Computed values

HSE06 hybrid DFT run on Ba2PbO3 in P-1 finished: ΔEf = -2.08 eV atom⁻¹
HSE06 hybrid DFT run on Y2CuGe4O12 in P-1 finished: ΔEf = -2.19 eV atom⁻¹
r2SCAN+rVV10 run on TaFeSi in Pnma finished: ΔEf = -0.54 eV atom⁻¹
DFT (PBEsol) run on AgSnF6 in P-1 finished: ΔEf = -1.92 eV atom⁻¹
r2SCAN meta-GGA run on Pd6BeSb2 in P-62m finished: ΔEf = -0.47 eV atom⁻¹
r2SCAN+rVV10 run on YCuIn2 in I4/mmm finished: ΔEf = -0.46 eV atom⁻¹
rev-vdW-DF2 run on NdPa2O6 in P-3m1 finished: ΔEf = -3.81 eV atom⁻¹
r2SCAN meta-GGA run on Sc2TiRe3 in R-3m finished: ΔEf = -0.34 eV atom⁻¹
r2SCAN meta-GGA run on Ga2Ge2O7 in P2_1/c finished: ΔEf = -1.89 eV atom⁻¹
r2SCAN+rVV10 run on CsK2Ag3As2 in R-3m finished: ΔEf = -0.45 eV atom⁻¹
r2SCAN meta-GGA run on CsMg4P3 in P4/mmm finished: ΔEf = -0.81 eV atom⁻¹
r2SCAN+rVV10 run on vacancy-ordered double perovskite cesium hexachlorotitanate finished: ΔEf = -2.24 eV atom⁻¹ [expt.: formation enthalpy = -1797 kJ/mol]